Computed values

Compound  Case  Theory  Remark  Result
Mo/o-Hf0.5Zr0.5O2/Mo stack in short circuit ((001)-oriented Pca2_1 film, (110)-oriented metal)  8 cation planes thick, ordered alloy, bcc Mo strained to fit the film, abrupt single-domain model, polarization counted from cubic fluorite, with Al in place of all the outermost cations and 1/2 O removed for each outermost cation at its top interface, polarized away from the top interface, planes counted from the interface that the polarization points away from  r²SCAN+rVV10  not checked against measurements  LDOS at E_F (cation plane 7) 0.0080 per eV per cation; LDOS at E_F (cation plane 8) 0.19 per eV per cation
W/o-Hf0.5Zr0.5O2/W stack in short circuit ((001)-oriented Pca2_1 film, (110)-oriented metal)  8 cation planes thick, ordered alloy, bcc W strained to fit the film, abrupt single-domain model, polarization counted from cubic fluorite, with 1/2 H added for each outermost cation at its top interface, polarized toward the top interface, planes counted from the interface that the polarization points away from  r²SCAN+rVV10  not checked against measurements  LDOS at E_F (cation plane 7) 0.0070 per eV per cation; LDOS at E_F (cation plane 8) 0.17 per eV per cation
Hf/o-HfO2/Hf stack in short circuit ((001)-oriented Pca2_1 film, (0001)-oriented metal)  8 cation planes thick, hcp Hf strained to fit the film, abrupt single-domain model, polarization counted from cubic fluorite, planes counted from the interface that the polarization points away from  r²SCAN+rVV10  not checked against measurements; the electrode is strained by up to 5.6%  LDOS at E_F (cation plane 7) 0.018 per eV per cation; LDOS at E_F (cation plane 8) 0.28 per eV per cation
short-circuited metal-ferroelectric-metal capacitor of P4mm BaTiO3(001) with SrO-terminated SrRuO3(001) as the metal  17 cation planes thick, ending in TiO2, cubic perovskite SrRuO3 strained to fit the film, abrupt single-domain model, with Zr in place of all the outermost cations at its top interface, polarized toward the top interface, planes counted from the interface that the polarization points away from  r²SCAN+rVV10  not checked against measurements  LDOS at E_F (cation plane 7) 2.2e-06 per eV per cation; LDOS at E_F (cation plane 8) 4.3e-08 per eV per cation; LDOS at E_F (cation plane 9) 3.7e-07 per eV per cation; LDOS at E_F (cation plane 10) 1.2e-08 per eV per cation; LDOS at E_F (cation plane 11) 2.3e-06 per eV per cation; LDOS at E_F (cation plane 12) 1.9e-07 per eV per cation